Calculated properties

Mg7Ni2In2 in Immm was studied in r²SCAN, where its lightness (L*) equals 86, its CIELAB a* (+ red, − green) equals -1, its yellowness (b*) equals -4 and its C* value in CIELAB color space equals 4. La2AuZn3Ge4 in P-4m2 was studied in r²SCAN, where its lightness (L*) equals 81, its CIELAB a* (+ red, − green) equals 0.00, its yellowness (b*) equals 0.00 and its C* value in CIELAB color space equals 1. ZrRhSi3 in Cmmm was studied in r²SCAN, where its lightness (L*) equals 76, its CIELAB a* (+ red, − green) equals -1, its yellowness (b*) equals 2 and its C* value in CIELAB color space equals 2. Within r²SCAN, Pt3Ga2Sb in Cmcm is found to have a lightness (L*) of 78, a CIELAB a* (+ red, − green) of 4, a yellowness (b*) of 1 and a C* value in CIELAB color space of 4.